{"compound": "monoclinic Sn4S5Se3", "space_group": "Cm, monoclinic", "system": "Cm order with 46% unlike pairs", "method": "DFT-LDA", "remark": "doubtful: it includes the strain energy of another functional's geometry", "energy relative to the Cm order with 33% unlike pairs [meV/atom]": -1.322}